crystal & space group & case & method & remark & result & experiment \\
\hline
TiTaMn & I4mm & (110) surface, 10.7 Å film & r2SCAN & - & vacuum work function 4.52 eV & - \\
scandium monoantimonide (ScSb) & No. 194 & (11$\bar{2}$0) face, slab thickness = 4.1 Å & WC & doubtful: it includes the strain energy of another functional's geometry & surface energy per unit area 0.90 J m-2 & - \\
Ni$_3$RuV$_4$Zr$_4$ & No. 38 & $\mathrm{H_{i}}^{0}$, calculated in a cell of 36 atoms & SOGGA & - & density of states within about 0.4 eV of the Fermi energy 1.078 states/eV per atom & - \\
Mo$_7$NbTa & No. 42 & - & SevenNet-l3i5 (machine-learned potential) & - & v$_t$ (polycrystal) 2.060 km s⁻¹; Debye temperature (elastic) 273.9 K & - \\
Ba$_5$Sb$_4$ & No. 64 & (001) face, slab thickness = 4.5 Å & HSE06 & - & CBM depth below vacuum 1.82 eV & - \\
ZrNbAlC & P63mc & Ta substituting for Nb, 1 in 8 & TM & - & density of states within about 0.4 eV of the Fermi energy 0.353 states/eV per atom & - \\
AsLa$_2$P & No. 123 & (110) face, slab thickness = 9.1 Å & r2SCAN & - & ⟨d$_{NN}$⟩ 3.001 angstrom; film thickness (nucleus to nucleus) 6.144 angstrom; closest atom–atom distance 2.946 angstrom & - \\
inverse Heusler CoFe$_2$Si & - & $\mathrm{Ni_{Co}}$, substituted fraction x = 1/8 & PBEsol & - & density of states within about 0.4 eV of the Fermi energy 0.609 states/eV per atom; spin polarization around the Fermi energy -5.51 %; total magnetic moment per cell 39.53 μB; largest atomic spin magnetic moment 2.626 μB & - \\
CdMgTe$_3$Zn & No. 44 & (010) face, slab thickness = 4.5 Å & r2SCAN & - & surface energy per unit area 0.27 J m-2 & - \\
Ir4CoAl5 & P4/mmm & - & PBEsol & - & v$_t$ (polycrystal) 3.243 km s⁻¹; Debye temperature (elastic) 457.3 K & - \\
ScIrCoSn & F-43m & (110) surface, 6.7 Å film & HSE06 & - & magnetic moment 0.28 μB per atom & - \\
Cu3Au-type Ir$_3$Ti & - & $\mathrm{In_{Ti}}$, substituted fraction x = 1/8 & r2SCAN & - & lattice parameter a 3.864 angstrom; average distance from the dopant site to its 12 nearest neighbors 2.781 angstrom; volumetric strain based on volume per atom 1.002 % & - \\
Ba$_2$BiLi$_2$Sb & No. 187 & (11$\bar{2}$0) face, slab thickness = 9.8 Å & HSE06 & - & ionization energy 3.41 eV & - \\
Ta2Nb4MoW5 & Cm & - & PET-MAD-S 1.6 (machine-learned potential) & - & heat of formation -0.05 eV per atom & - \\
PdAl & P213 & Ge substituting for Pd, 1 in 16 & r²SCAN+SOC & doubtful: it includes the strain energy of another functional's geometry & ΔE$_{sub}$ 2.58 eV & - \\
Sc$_4$Se$_3$Si & No. 139 & (100) face, slab thickness = 13.5 Å & r2SCAN & - & density of states within about 0.2 eV of the Fermi energy 0.458 states/eV per atom & - \\
MoSi$_6$TaW & No. 107 & (110) face, slab thickness = 4.5 Å & rev-vdW-DF2 & - & vacuum work function 4.76 eV & - \\
Mo$_2$STe$_7$V$_2$ & No. 156 & $\mathrm{Al_{V}}$ (6-fold site), substituted fraction x = 1/6 & PBEsol+DMFT & - & largest lasting magnetic moment of any d shell in the paramagnetic regime 1.245 μB; maximum short-time (τ = 0) d-shell moment 2.202 μB & - \\
NSSc$_4$ & No. 12 & - & LDA & - & density of states within about 0.2 eV of the Fermi energy 0.611 states/eV per atom & - \\
titanium monoaluminide (TiAl) & No. 141 & $\mathrm{V_{Al}}^{0}$, in the titanium-rich limit, using a cell of 36 atoms & PBEsol & - & E$_f$ 2.13 eV & - \\
BaIn$_8$Ir$_2$Rh$_4$Sr & No. 10 & - & PBEsol & - & average volume per atom 21.5 Å³ per atom & - \\
Pb5STe2Se2 & Imm2 & - & BLYP & - & heat of formation -0.58 eV per atom & - \\
Hf3TiAs4 & P3m1 & (11-20) surface, 3.7 Å film & PBEsol & - & density of states within about 0.2 eV of the Fermi energy 0.591 states/eV per atom & - \\
As$_3$Nb$_8$P$_5$ & No. 38 & $\mathrm{V_{Nb}}^{0}$ (site 6 of 6), 32-atom supercell, referenced to the pure elements & MACE-MPA-0+D3(BJ) (machine-learned potential) & - & E$_f$ 3.33 eV & - \\
MnCoPt6 & P4/mmm & neutral Co vacancy, 32-atom cell & r2SCAN & not the ground state & density of states within about 0.4 eV of the Fermi energy 0.791 states/eV per atom; spin polarization around the Fermi energy -3.63 %; largest atomic spin magnetic moment 4.192 μB & - \\
Mo$_2$NbSe$_4$Te$_2$ & - & nanosheet & OFR2 & - & density of states within about 0.4 eV of the Fermi energy 0.496 states/eV per atom & - \\
aluminium antimonide (AlSb) & No. 136 & (100) face, slab thickness = 11.2 Å & HSE06 & - & CBM depth below vacuum 4.62 eV & AlSb (zincblende, F-43m): electron affinity 3.6 eV (300 K) \\
Al2PAs & P21/m & - & PBEsol & - & electron band mass 0.19 m_e & - \\
AlHfNiPd & No. 187 & - & PET-OMat-S (machine-learned potential) & - & average volume per atom 15.8 Å³ per atom & - \\
CuGe$_2$LaRh & No. 119 & (100) face, slab thickness = 8.4 Å & PBEsol & - & density of states within about 0.2 eV of the Fermi energy 0.640 states/eV per atom & - \\
Li4OBr2 & I4/mmm & (100) surface, 7.8 Å film & HSE06 & - & calculated E$_{gap}$ 5.29 eV & - \\
Au$_3$La$_3$Y$_2$ & No. 71 & (001) face, slab thickness = 10.9 Å & PBEsol & - & surface energy per unit area 1.36 J m-2 & - \\